DFT results

Within PBE, calcium magnesium molybdenum oxide (Ca2MgMoO6) in I4/m is found to have a static dielectric constant of 44.0.
Within PBEsol, BiLi6Sb in R-3m ((0001) in-plane biaxial strain of +1%, no out-of-plane cell relaxation) (remark: doubtful) is found to have a static dielectric constant of 24.0.
Experiment gives unstrained AlAs (F-43m) a static permittivity of 10.06 (300 K). aluminum arsenide in P63mc (lattice fixed to that of AlP) was studied in r2SCAN+D3(BJ), where its static dielectric constant equals 9.6.
Within PBE, cubic potassium fluorosilicate (ε_biax = +1% in the (001) plane) is found to have a static dielectric constant of 6.7.